At the PBE0-D3(BJ) on r²SCAN+rVV10 geometries level, the reaction S-S + HBr → S-Br + H-S of one molecule with one S-S bond in glassy GeS2 (at one 2.06 Å bond picked as typical, with the attacked S bonded to 2 S, and the leaving S to 1 S and 1 Ge at an angle of 96° to the bond) (remark: the same calculation in r2SCAN+rVV10 missed its lab check on reaction energies; a learned potential made the glass) shows a reaction energy (from the free gas and the empty glass, negative if favourable) of 0.66 eV.
According to DFT-PBEsol, H at an interstitial site in zinc-blende aluminum monophosphide (F-43m) (net charge -1 e) (remark: rough, as an atom is too loosely held to be harmonic) has an on-site force constant of H (softest direction) of 2.1 eV/Å², an on-site force constant of H (intermediate direction) of 2.5 eV/Å² and an on-site force constant of H (stiffest direction) of 2.8 eV/Å².
At the rev-vdW-DF2//r²SCAN+rVV10 level, the reaction Pt(MeCp)Me3 → Pt(MeCp)Me2* + Me* (dissociative adsorption) on adsorbate-free Pt(111) (1.07 nm² supercell) (remark: r2SCAN+rVV10 missed its lab check on barriers; a higher saddle may lie on the way; crowded by its periodic images; its electronic state is in doubt) shows a transition-state energy (relative to the separated reactants) of -1.49 eV and a reverse barrier of 0.56 eV.
At the rev-vdW-DF2 level, outward S diffusion at Ti(0001) (absorbed S (up to 2.15 Å deep) to adsorbed, each in its lowest-energy site, 1.9 atoms/nm²) (remark: not checked against measurements; magnetic, but relaxed without spin; a whole plane shifted sideways, so it may depend on the slab's size; rough, as the saddle is mainly a motion of other atoms) shows a zero-point correction to the barrier of -0.02 eV and a rate prefactor (300 °C) of 7.2e+12 s⁻¹.
According to r²SCAN+rVV10, the etch step Cl2(g) → Cl (on 1 O) + Cl (on 2 Ga), with the surface's O-Ga formed (Cl2 breaking its Cl-Cl bond) on bare β-Ga2O3(010) (1.37 nm² cell) (remark: the surface is metastable, as it has a lower form) has a zero-point correction to the activation barrier (from the adsorbed state) of 0.00 eV, a zero-point correction to the transition-state energy (relative to the separated reactants) of 0.03 eV, a zero-point correction to the adsorption energy before reaction of 0.03 eV and a zero-point correction to the reaction energy (from the separated reactants to the product) of 0.04 eV.
At the r²SCAN with HSE06 band edges + a polaron self-interaction correction level, Ca at the Al position in InAl3P4 (P-43m) (alloy with ordered site occupancies) (remark: not converged with the cell's size; may be too deep; the host's gap may be too narrow; this method missed its lab check) shows a transition level above valence band (0/-1) of 0.53 eV and a transition level below conduction band (0/-1) of 1.87 eV.
At the PBEsol on HSE06 geometries level, O on P's site next to S on P's site in zinc-blende InP (F-43m) (charge +1, spin 1/2, about Cs symmetry, nucleus: P with 4 In at 2.55 to 2.58 Å, 2.58 Å from the atom with the most spin, mean of 2 alike) (remark: this charge is never the stable one; the isotropic part lacks core polarization; in a test radical the isotropic part was over 25% off the all-electron value) shows an isotropic ³¹P hyperfine coupling a of 91.6 MHz and an axial ³¹P hyperfine coupling b (A∥ = a + 2b) of 12.6 MHz.
At the DFT-r2SCAN level, interstitial F in a stack of amorphous SiO2 between TaN(001) electrodes with 4.0 more O per nm² (1.7 Å from the electrode's outer plane at interface 1, 8.0×10¹³ per cm²) (remark: one site in one model; only its sign was checked against measurements) shows a shift of the electron barrier (positive if the effective work function rises) of 0.25 eV.
At the BEEF-vdW + harmonic transition-state theory on rescaled rev-vdW-DF2 geometries and vibrations level, outward diffusion of H at the Mo(111) surface (1.9 H atoms/nm², from its most stable site 2.15 to 4.3 Å deep to that up to 2.15 Å deep, no tunneling) (remark: the same calculation in rev-vdW-DF2 missed its lab check) shows a log10 of the rate constant in s⁻¹ (200 °C) of 10.8, a log10 of the rate constant in s⁻¹ (300 °C) of 11.2 and a log10 of the rate constant in s⁻¹ (400 °C) of 11.5.
According to PBEsol ΔSCF on r²SCAN+rVV10 geometries, a surface Al atom (bonded to 3 O, and to N of the adsorbate; 0.5 Å above the adsorbate-free surface's top heavy atom) beside the adsorbed product of the step SiH3* → SiH2* + H* (earlier: SiH3(NiPr2) dissociates at its bond to NiPr2) on bare α-Al2O3(0001) (coverage 0.73 per nm²) (remark: its lab check passed, but had no case like this; the product may have lower forms) has a core-level Al 2p3/2 binding-energy shift (relative to the substrate's own line) of -0.23 eV.
At the level of a collision-limit estimate on ωB97M(2)//PBE0-D3(BJ), the gas-phase reaction VO(OiPr)3 → VO(OiPr)2 + OiPr (remark: not checked against measurements) shows a log10 of an upper bound on the high-pressure rate constant in s⁻¹ (200 °C) of -21.3, a log10 of an upper bound on the high-pressure rate constant in s⁻¹ (300 °C) of -13.8 and a log10 of an upper bound on the high-pressure rate constant in s⁻¹ (400 °C) of -8.5.
At the r²SCAN ΔSCF on HSE06 geometries level, an added O atom (bonded to 2 Si at 1.61 to 1.63 Å with an angle of 123°; 0.5 Å into the amorphous Si3N4 from the interface) at interstitial O (charge 0; 0.5 Å into the amorphous Si3N4 from the interface) in a stack of SiO2/Si3N4 stack (remark: atoms' shifts narrowly missed their lab check; one small model of the interface; includes this model's interface dipole) shows a core-level O 1s binding-energy shift (relative to the mean line inside the amorphous SiO2 without the defect) of -0.74 eV.